| Compound | Symmetry | System | Theory | Remark | Result |
|---|---|---|---|---|---|
| PbZnSe₂ | No. 8 | on the lattice of CdZnSe2 | HSE | - | computed smallest direct gap 2.008 eV |
| FePtCu₂ | No. 99 | - | PBEsol+DMFT | - | largest lasting moment of a d shell in the paramagnet 2.537 μB; largest instantaneous moment of a d shell 2.754 μB |
| Nb₅Ag | No. 123 | on the lattice of Nb5Cu | r²SCAN | - | mean distance to the nearest neighbour 2.782 Å; mean distance from the Ag site to its 14 nearest neighbours 3.001 Å |
| AgCuAl2Te4 | I-42m | - | r²SCAN+rVV10 | - | computed smallest direct gap 1.031 eV |
| diiron silicide | No. 164 | -0.5% biaxial strain in the (0001) plane | GGA-PBEsol | - | density of states within about 0.2 eV of the Fermi level 0.570 states/eV per atom; spin polarisation near the Fermi level 55.24 %; largest spin moment on one atom 2.545 μB; energy relative to the unstrained cell 0.926 meV/atom; mean in-plane stress, positive in tension -2.819 GPa |
| La₂SbTe | No. 160 | - | optB88-vdW | - | formation energy -1.4 eV/atom |
| La₂PdNiSb₂ | No. 187 | - | GGA-PBEsol | - | volume 24 Å³/atom |
| HfTi3Si2C6 | P3m1 | -1.5% biaxial strain in the (0001) plane | r²SCAN | without LO-TO splitting | highest zone-center phonon 819 cm-1 |